DFT results

Y2Ag3Si (Fmmm, No. 69) | r²SCAN | interband ε2 (3 eV): 6.6 | interband ε2 (5 eV): 7.4
La3Ag2Sn4 (C2/m, No. 12) | r²SCAN | interband ε2 (3 eV): 14 | interband ε2 (5 eV): 8.2
LaScPd2 (R-3m, No. 166) | r²SCAN | interband ε2 (0.5 eV): 45 | interband ε2 (0.75 eV): 32 | interband ε2 (1 eV): 23 | interband ε2 (1.25 eV): 22 | interband ε2 (1.5 eV): 25 | interband ε2 (2 eV): 15
LaPt3Si2 (C2/m, No. 12) | r²SCAN | interband ε2 (3 eV): 10 | interband ε2 (5 eV): 8.4
Sr4ZnTi3O12 (Im-3m, No. 229) | r²SCAN | interband ε2 (0.5 eV): 13 | interband ε2 (0.75 eV): 5.0 | interband ε2 (1 eV): 6.0 | interband ε2 (1.25 eV): 3.0 | interband ε2 (1.5 eV): 1.2 | interband ε2 (2 eV): 0.26
Co2TaTe6 (C2/m) | r²SCAN+rVV10 | interband ε2 (0.5 eV): 14 | interband ε2 (0.75 eV): 23 | interband ε2 (1 eV): 22 | interband ε2 (1.25 eV): 20 | interband ε2 (1.5 eV): 22 | interband ε2 (2 eV): 17
Y3Mg9Pd2 (Immm) | r²SCAN | interband ε2 (0.5 eV): 92 | interband ε2 (0.75 eV): 61 | interband ε2 (1 eV): 38 | interband ε2 (1.25 eV): 24 | interband ε2 (1.5 eV): 16 | interband ε2 (2 eV): 10
Sc4BiSb2Te (P2/m) | r²SCAN+rVV10 | interband ε2 (3 eV): 13 | interband ε2 (5 eV): 7.3
MoNiP8 (P-31c, No. 163) | r²SCAN | interband ε2 (3 eV): 19 | interband ε2 (5 eV): 17
CoPdZn2 (P4/mmm) | r²SCAN | interband ε2 (3 eV): 10 | interband ε2 (5 eV): 7.4
Sr2RhAu (P21/m, No. 11) | r²SCAN | interband ε2 (3 eV): 10 | interband ε2 (5 eV): 3.3
Sr2Ca2Pd3 (C2/m) | r²SCAN | interband ε2 (3 eV): 5.6 | interband ε2 (5 eV): 3.5